Calculated properties

hexagonal NaAlAsH (P63mc), constrained to the NaAlPH lattice / PBEsol (remark: without LO-TO splitting) / highest optical phonon frequency at Γ: 1632 cm-1
tetragonal Co4Rh (I4/m), (001) plane strained biaxially by -1% / r²SCAN (remark: without LO-TO splitting) / highest optical phonon frequency at Γ: 253 cm-1
SrIrZn (P-6m2) / vdW-DF (remark: without LO-TO splitting) / highest optical phonon frequency at Γ: 214 cm-1
ZrVC (P21/m) / PET-OMat-S (machine-learned potential) (remark: without LO-TO splitting) / highest optical phonon frequency at Γ: 647 cm-1
hexagonal SrCuAs (P63/mmc) / r²SCAN (remark: without LO-TO splitting) / highest optical phonon frequency at Γ: 198 cm-1
InGa5Bi6 (P3m1), -1% biaxial strain in the (0001) plane / r²SCAN (remark: doubtful: differences from other cells or methods may come from unequal k-meshes, smearings or other settings; without LO-TO splitting) / highest optical phonon frequency at Γ: 187 cm-1
rhombohedral HfSH2 (R3m), constrained to the HfSeH2 lattice / HSE06 (remark: without LO-TO splitting) / highest optical phonon frequency at Γ: 1406 cm-1
hexagonal TiZrB4 (P6/mmm) / r²SCAN (remark: without LO-TO splitting) / highest optical phonon frequency at Γ: 842 cm-1